First-principles data

At the PBEsol level, In solute at the Σ9(114)[1-10] STGB in bcc Mo (one segregated atom for every 0.84 nm² of boundary) (remark: only its sign in r2SCAN was checked against measurements) shows a ΔW_sep per solute atom (Rice-Wang), solute at the most stable site of either fracture surface, negative for embrittlement of -1.36 eV.

According to PBEsol, Zn at the [001] Σ13 (320) symmetric tilt grain boundary in fcc Cu (one segregated atom for every 0.69 nm² of boundary) (remark: only its sign in r2SCAN was checked against measurements) has a change in Griffith work of interfacial separation per solute atom (Rice-Wang, negative if embrittling), solute kept at the site where cleavage finds it of -0.14 eV.